wurtzite gallium(III) nitride in P63mc, Ga-site Fe paired with N-site As (FeGa–AsN), charge +1, spin 2, about C3v symmetry, nucleus: Ga with 4 N at 1.92 to 1.98 Å, 2.85 Å from the atom with the most spin, mean of 3 alike | DD-PBE0 on HSE06 geometries (remark: may be spin-contaminated; the isotropic part lacks core polarization) | isotropic hf interaction constant a of ⁶⁹Ga: 6.27 MHz | axial hyperfine coupling constant b of ⁶⁹Ga (with A∥ = a + 2b): 0.82 MHz
zinc-blende gallium(III) arsenide in F-43m, As-site vacancy paired with antisite Ga on the As sublattice (VAs–GaAs), charge +2, spin 1/2, about Cs symmetry, nucleus: Ga with 1 Ga at 2.35 Å and 2 As at 2.43 to 2.44 Å, 2.35 Å from the atom with the most spin | DD-PBE0 on HSE06 geometries (remark: probably depends on the cell's size; the isotropic part lacks core polarization) | isotropic hf interaction constant a of ⁶⁹Ga: -57.2 MHz | axial hyperfine coupling constant b of ⁶⁹Ga (with A∥ = a + 2b): -1.22 MHz